Calculated properties

[TM] Fe3CoPt2 [P2/m, monoclinic], biaxial ε_∥ = -2.4%, (010) plane: density of states within about 0.2 eV of the Fermi level = 0.497 states/eV per atom, spin polarisation near the Fermi level = -40.37 %, largest spin moment on one atom = 2.861 μB
[DFT (PBEsol)] Ni3Cu5 [P4mm], +2% uniaxial strain along [110]: density of states within about 0.2 eV of the Fermi level = 0.961 states/eV per atom, energy relative to the unstrained cell = 2.301 meV/atom, uniaxial stress, positive in tension = 3.297 GPa
[r2SCAN meta-GGA] VFeCo6 [P-6m2, hexagonal] (remark: doubtful): density of states within about 0.2 eV of the Fermi level = 0.951 states/eV per atom, spin polarisation near the Fermi level = -65.69 %, largest spin moment on one atom = 2.911 μB
[r2SCAN meta-GGA] Zr2Mo2CN3 [Imm2, orthorhombic], under uniaxial strain of +0.5% in the [010] direction: density of states within about 0.2 eV of the Fermi level = 0.433 states/eV per atom, energy relative to the unstrained cell = 0.431 meV/atom, uniaxial stress, positive in tension = 2.675 GPa
[DFT (PBEsol)] SrTaO3 [I4/mcm, tetragonal], under uniaxial strain of +1% in the [110] direction: density of states within about 0.2 eV of the Fermi level = 0.241 states/eV per atom, energy relative to the unstrained cell = 1.191 meV/atom, uniaxial stress, positive in tension = 3.128 GPa
[OFR2] Hf3S5Te [P3m1, trigonal], [11-20], [0001] shear strain component = +1.5%: density of states within about 0.2 eV of the Fermi level = 0.202 states/eV per atom
[r2SCAN meta-GGA] GeSnO2Br2 [P4mm]: density of states within about 0.2 eV of the Fermi level = 0.498 states/eV per atom
[DFT-LDA] AuPd2AgSn2 [P3m1, trigonal]: density of states within about 0.2 eV of the Fermi level = 0.372 states/eV per atom
[revTPSS] ZrNbC2 [P-6m2], at 5 GPa: density of states within about 0.2 eV of the Fermi level = 0.501 states/eV per atom, mean Fermi velocity = 4.506 10⁵ m/s
[r2SCAN+D3(BJ)] V3S5Se [P3m1, trigonal]: density of states within about 0.2 eV of the Fermi level = 0.251 states/eV per atom, spin polarisation near the Fermi level = -70.00 %, largest spin moment on one atom = 1.011 μB
[DFT (PBEsol)] VCrP [P-62m, hexagonal]: density of states within about 0.2 eV of the Fermi level = 0.925 states/eV per atom
[AM05] NiGe [C2/m]: density of states within about 0.2 eV of the Fermi level = 0.390 states/eV per atom
[HSE06 hybrid DFT] MnPtPdCu [F-43m, cubic] (remark: not the ground state): density of states within about 0.2 eV of the Fermi level = 0.163 states/eV per atom, spin polarisation near the Fermi level = -2.39 %, largest spin moment on one atom = 4.392 μB
[DFT (PBEsol)] Mo2As3 [C2/m, monoclinic], (001) plane strained biaxially by +1.6%, remaining dimensions unchanged: density of states within about 0.2 eV of the Fermi level = 0.403 states/eV per atom, energy relative to the unstrained cell = 8.097 meV/atom, mean in-plane stress, positive in tension = 4.570 GPa
[DFT (PBEsol)] plumbic oxide (PbO2) [Fm-3m, cubic], at a pressure of 4.5 GPa: density of states within about 0.2 eV of the Fermi level = 0.255 states/eV per atom, mean Fermi velocity = 2.217 10⁵ m/s
[DFT (PBEsol)] ZrMnSb [P4/nmm, tetragonal]: density of states within about 0.2 eV of the Fermi level = 0.714 states/eV per atom